First-principles data

According to r2SCAN, interstitial Ar at the Lomer edge dislocation in Si [Fd-3m] (Burgers vector 1/2⟨110⟩, line along ⟨110⟩, glide plane (001), core structure: 5/7 ring, one defect per 15.4 Å of line) (remark: not checked against measurements; the crystal between the cell's cores is strongly sheared) has a transition level above the bulk valence band (+1/0, in the bulk) of 0.21 eV and a transition level above the bulk valence band (0/-1, in the bulk) of 0.75 eV.
According to r2SCAN, O interstitial at an a-type TED in GaN [P6<sub>3</sub>mc, #186] (Burgers vector 1/3⟨11-20⟩, line along [0001], glide plane (1-100), core structure: 8 ring, one defect per 10.4 Å of line) (remark: not checked against measurements) has a transition level above the bulk valence band (+2/+1, in the bulk) of 0.99 eV, a transition level above the bulk valence band (+1/0, in the bulk) of 1.01 eV and a transition level above the bulk valence band (0/-2, in the bulk) of 2.14 eV.
At the r2SCAN level, Mn on In's site at the In core of the perfect 60° dislocation in InP [F-43m] (Burgers vector 1/2⟨110⟩, line along ⟨110⟩, glide plane (111), core structure: glide set, with a 5/7 ring and a single period, one defect per 16.7 Å of line) (remark: not checked against measurements) shows a transition level above the bulk valence band (0/-1, in the bulk) of 0.17 eV.
According to r2SCAN, a missing carbon atom at the silicon-terminated core of the 90° Shockley partial in CSi [F-43m, #216] (Burgers vector 1/6⟨112⟩, line along ⟨110⟩, glide plane (111), core structure: glide set, with the double-period reconstruction, one defect per 12.3 Å of line) (remark: not checked against measurements) has a transition level above the bulk valence band (+2/+1, at the core) of 0.69 eV, a transition level above the bulk valence band (+1/0, at the core) of 0.91 eV, a transition level above the bulk valence band (+2/+1, in the bulk) of 1.31 eV and a transition level above the bulk valence band (+1/0, in the bulk) of 1.53 eV.
According to r2SCAN, nitrogen on the oxygen sublattice at a threading edge dislocation with b = 1/3⟨11-20⟩ in OZn [P6<sub>3</sub>mc, #186] (Burgers vector 1/3⟨11-20⟩, line along [0001], glide plane (1-100), core structure: 8 ring, one defect per 10.4 Å of line) (remark: not checked against measurements) has a transition level above the bulk valence band (+1/0, at the core) of 0.23 eV, a transition level above the bulk valence band (0/-1, at the core) of 0.33 eV and a transition level above the bulk valence band (0/-1, in the bulk) of 0.63 eV.
At the r2SCAN level, Ni interstitial at the Ga-core 30° Shockley partial dislocation in GaP [F-43m, #216] (Burgers vector 1/6⟨112⟩, line along ⟨110⟩, glide plane (111), core structure: glide set, with its core atoms paired along the line, one defect per 15.4 Å of line) (remark: not checked against measurements) shows a transition level above the bulk valence band (+2/0, at the core) of 0.49 eV and a transition level above the bulk valence band (+1/0, in the bulk) of 0.22 eV.